Computed values

PET-OMat-S (machine-learned potential) run on CaMgFeGa2 (P4/mmm) (remark: not the ground state) finished: formation enthalpy = -0.16 eV/atom
SevenNet-l3i5 (machine-learned potential) run on MoCr5 (Cmmm) finished: formation enthalpy = 0.02 eV/atom
PET-OMat-S (machine-learned potential) run on AgCuInGaSe4 (I-4) finished: formation enthalpy = -0.44 eV/atom
SCAN+rVV10 run on V3MnAl2C2 (P3m1) (remark: doubtful: it includes the strain energy of another functional's geometry) finished: formation enthalpy = -0.50 eV/atom
PET-OMat-S (machine-learned potential) run on Lu2InSi2 (Immm) finished: formation enthalpy = -0.55 eV/atom
vdW-DF-cx run on AgCu7O4 (C2/m) (remark: doubtful: it includes the strain energy of another functional's geometry) finished: formation enthalpy = -0.35 eV/atom
r²SCAN run on Nb2MoAl7Co (Cm) finished: formation enthalpy = -0.29 eV/atom
MACE-MPA-0 (machine-learned potential) run on MoIrSi (P-62m) finished: formation enthalpy = -0.47 eV/atom
PBEsol run on VRh6In (P4/mmm) finished: formation enthalpy = -0.29 eV/atom
r²SCAN+rVV10 run on Ge2H6Zn (P2_1/c) finished: formation enthalpy = 0.17 eV/atom
PBEsol run on Mn7InN2 (P4/mmm) (remark: doubtful) finished: formation enthalpy = -0.23 eV/atom
SevenNet-l3i5 (machine-learned potential) run on TlAu2Sb (P4/mmm) finished: formation enthalpy = 0.00 eV/atom
HSE06 run on ScPd6Sn2 (P-62m) finished: formation enthalpy = -0.82 eV/atom
HSE06 run on TaCu2 (Immm) finished: formation enthalpy = 0.20 eV/atom
optB86b-vdW run on Zr4Se5S3 (Pm) (remark: doubtful: it includes the strain energy of another functional's geometry) finished: formation enthalpy = -1.50 eV/atom
PET-OMat-S (machine-learned potential) run on Ba4PbBr10 (I4/m) finished: formation enthalpy = -2.11 eV/atom
SevenNet-0 (machine-learned potential) run on Fe2Co7Pt3 (Cm) finished: formation enthalpy = -0.02 eV/atom
PBEsol run on CaIrP (Pmc21) finished: formation enthalpy = -0.94 eV/atom
BLYP run on B20 CoGe (P2_13) (remark: doubtful: it includes the strain energy of another functional's geometry) finished: formation enthalpy = 0.09 eV/atom
PBEsol run on Pt3AgCu4 (Pmm2) finished: formation enthalpy = -0.06 eV/atom
r²SCAN run on Ce2Rh3Al (R-3m) finished: formation enthalpy = -0.90 eV/atom
N12 run on Sr2ZrPtO6 (I4/m) finished: formation enthalpy = -2.38 eV/atom
PBEsol run on TaPtGe (P2_1/m) finished: formation enthalpy = -0.41 eV/atom
RPA@r²SCAN run on TiNbSn2As2 (P4mm) finished: formation enthalpy = -0.26 eV/atom
vdW-DF-C09 run on Sb8SeS5 (C2/m) (remark: doubtful: it includes the strain energy of another functional's geometry) finished: formation enthalpy = -0.26 eV/atom
PBEsol run on SrEu2Al6Ge6 (P-31m) finished: formation enthalpy = -0.45 eV/atom
WC run on MoNi2Si2 (I4/mmm) finished: formation enthalpy = -0.41 eV/atom
r²SCAN run on SrFeRhAs2 (C2) finished: formation enthalpy = -0.68 eV/atom
TM run on InB3AsSb3 (Amm2) finished: formation enthalpy = 0.41 eV/atom
HSE06 run on LiBGeS4 (I-4) finished: formation enthalpy = -0.67 eV/atom
HSE06 run on CoNi (R-3m) (remark: doubtful: it includes the strain energy of another functional's geometry) finished: formation enthalpy = -0.10 eV/atom
PET-MAD-S 1.6 (machine-learned potential) run on W2TiSiC4 (P3m1) finished: formation enthalpy = 0.10 eV/atom